Computed values

## amorphous In20Ge16Te64
r²SCAN with HSE06's shift results
remark: a learned potential made the glass; this method failed a lab check: Tauc gap, between like materials
calculated Tauc bandgap E_g: 0.606 eV

## amorphous yttrium tantalum titanium scandium oxide (Y0.45Ta0.24Ti0.22Sc0.09O1.85)
r²SCAN with HSE06's shift results
remark: a learned potential made the glass
calculated Tauc bandgap E_g: 4.52 eV
refractive index n at λ = 633 nm: 2.100

## amorphous hafnium lutetium silicon oxide (Hf0.57Lu0.37Si0.06O1.815)
r²SCAN with HSE06's shift results
remark: a learned potential made the glass
calculated Tauc bandgap E_g: 5.56 eV
refractive index n at λ = 633 nm: 2.004

## amorphous Zr65Sc35 oxide
r²SCAN with HSE06's shift results
remark: a learned potential made the glass
calculated Tauc bandgap E_g: 5.10 eV
refractive index n at λ = 633 nm: 2.178

## amorphous S-As (34 at.% As, balance S)
r²SCAN with HSE06's shift results
remark: a learned potential made the glass; this method failed a lab check: Tauc gap, between like materials
calculated Tauc bandgap E_g: 2.10 eV

## amorphous Nb-doped Ta2O5 (14 cation % Nb)
r²SCAN with HSE06's shift results
remark: a learned potential made the glass
calculated Tauc bandgap E_g: 4.55 eV
refractive index n at λ = 633 nm: 2.148

## amorphous SiZrON (29.5 at.% Si, 9.8 at.% Zr, 24.9 at.% O and 35.8 at.% N)
r²SCAN with HSE06's shift results
remark: a learned potential made the glass
calculated Tauc bandgap E_g: 3.62 eV
refractive index n at λ = 633 nm: 2.039

## amorphous AlSrCaON (31.5 at.% Al, 7.4 at.% Sr, 4.8 at.% Ca, 49.5 at.% O and 6.7 at.% N)
r²SCAN with HSE06's shift results
remark: a learned potential made the glass
calculated Tauc bandgap E_g: 4.81 eV
refractive index n at λ = 633 nm: 1.732